Simulation summary

Formula, Symmetry, Theory, Remark, E_form [eV atom⁻¹], observed
CrN, P63/mmc, DFT (PBE), -, -0.50, "CrN (Fm-3m): formation enthalpy -125 kJ/mol, or -0.648 eV/atom (298 K)"
Au2 K2 N3 P1 Zr2, Fmm2, DFT (PBEsol), -, -0.57, -
intermetallic CuCo2Ni, P4/mmm, DFT (PBEsol), -, 0.12, -
niobium tungsten selenide (NbWSe4), P-6m2, optB88-vdW, -, -0.70, -
lanthanum neodymium chromium oxide (LaNd3Cr4O12), Pm, PBE+U, -, -3.16, -
molybdenum antimonide (MoSb), P-6m2, DFT (PBEsol), -, 0.22, -
C1 Ca4 I4, I4/mmm, PBE+D3(BJ), -, -1.18, -
lead strontium fluoride (PbSrF4), R-3m, DFT (PBEsol), -, -3.16, -
ScInN2, R-3m, r2SCAN meta-GGA, -, -1.03, -
Hf4Co7Ge6, Im-3m, MACE-MPA-0 (machine-learned potential), -, -0.59, -
Au2 Ge1 Si1 Sr2, Pmm2, DFT (PBEsol), -, -0.68, -
hexagonal YPdAl, P-62m, PET-OMat-S (machine-learned potential), doubtful: it relaxed to a cell whose proportions differ from the given one's by over 8%, -0.88, -